Simulation summary

We ran r²SCAN+rVV10 on initially bare InP(110), after adsorbing 2.7 I per nm² (1.47 nm² cell) (remark: a rebuilt layer, which a real surface needn't reach; from a provisional projection) and found that its mean I-In ICOHP for added iodine bonded to 2 In is -3.32 eV and its mean I-In bond order (ICOBI) for added I bonded to 2 In is 0.61.